[r²SCAN with HSE06 band edges] RhScF₆ (R-3), point defect Zn_Sc (remark: further charges may be stable): luminescence band width at 300 K for capture of an electron by the defect with charge 0 = 0.68 eV
[DD-RSH-CAM] YAl3N4 (Cm), Mg on Y's site: luminescence band width at 300 K for capture of an electron by the defect with charge 0 = 0.62 eV